compound  symmetry  system  method  remark  result
diamond cubic Si  Fd-3m  complex of a substitutional Sn impurity and a substitutional Ga impurity, in its lowest form at each charge  r²SCAN  one charge would lose its carrier to a band  (+1/0) thermodynamic transition level above the valence band edge -0.19 eV; pressure coefficient of ε(+1/0) − EV -2 meV/GPa; rate of change with pressure of EC − ET for the (+1/0) level -15 meV/GPa
free-standing HfO2 slab (parent phase: polar orthorhombic Pca21, orientation: (100), cation layers: 6)  -  polar axis c, 1×2 cell, bare, doped with 1 N for O and 1 F for O per 51 Å² cell, dopants in the second cation layer  PBEsol on r2SCAN+rVV10 geometries  not checked against measurements; the doped film is only metastable  N substitution energy, HF and NH3 consumed and H2O produced 1.771 eV per N; dopant-induced shift in the vacuum-level step ΔE_vac (dopant side minus far side) -0.38 eV
alpha-Al2O3  R-3c  La on Al's site next to interstitial O, charge +1, spin 1/2, about C1 symmetry, nucleus: O with 1 O at 1.32 Å, 1 Al at 1.78 Å and 1 La at 2.56 Å, part of the defect and with the most spin  r2SCAN on HSE06 geometries  in a test radical the isotropic part was over 25% off the all-electron value  isotropic part of the ¹⁷O hyperfine tensor -57.3 MHz; anisotropic ¹⁷O hyperfine coupling constant b (A∥ = a + 2b) -82.1 MHz
bare Rh(111) surface  -  ordered monolayer of the phosphonic acid C11H23O3P (R-PO(OH)2 → RPO3H* + ½ H2, R = undec-10-enyl), 4.6 molecules per nm², 2 per cell  rev-vdW-DF2  this kind of calculation missed its lab check  monolayer thickness d between the uppermost atoms of the uncoated substrate and of the molecules, neglecting H 15.1 Å
aqueous cleavage of the Ga-O bond of [Ga(OH)3-OSi(OH)3]⁻ (a cluster model of a silicate of Ga) by H2O2 (keeping its O-O bond)  -  3 further explicit waters, etchant at 1 mol/L, a path on which the metal first binds the new group  PBE0-D3(BJ)/SMD//B3LYP-D4  this method missed its lab check; includes the metal's uptake of water; the metal may hold too few waters; forms with a further bridge, which can be much lower, were left out  ΔG_TS1 referenced to the separate reactants (Ga–O bond making and H transfer, T = 25 °C) 39.4 kJ mol⁻¹
YSi  Cmcm  randomly placed Si vacancies, 6.2 per 100 lattice sites, or 12% of the Si sites, begun with parallel moments, atoms at rest, averaged over directions  LDA + Kubo-Greenwood on PBEsol geometries  relaxed without spin  ρ0↑ (↑ = spin parallel to the starting moments) 270 μΩ·cm; ρ0↓ (↓ = spin antiparallel to the starting moments) 270 μΩ·cm
zincblende GaAs  -  complex of a substitutional S impurity at the As site and a substitutional O impurity at the As site, charge +1, spin 1/2, about Cs symmetry, nucleus: Ga with 2 As at 2.48 Å and 1 S at 2.50 Å, with the most spin  HSE  this charge is never the stable one  net spin within the atom's Voronoi cell 0.426 electrons; spin-up minus spin-down s occupation in the atom's PAW sphere 0.163 electrons; p-orbital spin population in the atom's PAW sphere 0.181 electrons; d-projected spin magnetization within the atom's PAW sphere -0.001 electrons
diamond (C)  -  substitutional Fe impurity, charge +1, spin 1/2, about D2d symmetry, nucleus: C with 4 C at 1.54 Å, 3.56 Å from the atom with the most spin, mean of 4 alike  r2SCAN on HSE06 geometries  -  net spin within the atom's Voronoi cell 0.000 electrons
bare Al(111) surface  -  ordered monolayer of the carboxylic acid C7H5F9O2 (R-COOH → RCOO* + ½ H2, R = 1H,1H,2H,2H-perfluorohexyl), 2.42 molecules per nm², 1 per cell  rev-vdW-DF2  -  no. of gauche bonds in tails 0 per cell; average number of molecule–surface bonds 2 per molecule; average O–Al bond length (molecule–surface) 1.92 Å
alpha-cristobalite SiO2 (101) surface carrying 4.9 × 10¹⁴ single silanols/cm²  -  band of the O-C stretch of CH2 bonded to C and O (mixed with the rock of CH3 bonded to C; the 2nd highest in wavenumber of 3 such; one mode per cell) at the reacting site after the step O-H* + Hf(OEt)4 → O-Hf(OEt)3* + EtOH, 1.6 nm² cell  r2SCAN+rVV10  the product may have lower forms  average bond length for the stretching mode 1.415 Å; Cartesian spring constant between the bonded atoms along the internuclear axis 19.6 eV/Å²; contribution of the assigned motion to the band 42 %
Br-precovered (8.8 atoms/nm²), Si-terminated C54-TiSi2(111) with adsorbed SiHI2  -  1.36 nm² cell  rev-vdW-DF2  this method missed its lab check on clean surfaces; the surface itself rearranges; the layer rearranges into a lower form than its reference; an adsorbed state may be short-lived; the layer has a lower arrangement that the search missed; the search may have missed a lower arrangement of the layer; may include a further rebuilding of the surface; the layer is metastable  formation energy taking HI(g), SiH4(g) and H2(g) as reference states -0.55 eV; shift in adsorption energy vs. the clean surface (positive if weaker) 1.93 eV
ligand-exchange pathway from VCl4 + SiH2I2 to VCl3I + SiH2ClI in the gas phase  -  -  ωB97X-D3(BJ)  -  entropy of activation at 298 K and 1 bar (doublet pathway, from separated reactants) -171.4 J/(mol K); change in zero-point energy on going from the free reactants to the doublet transition state 2.8 kJ mol⁻¹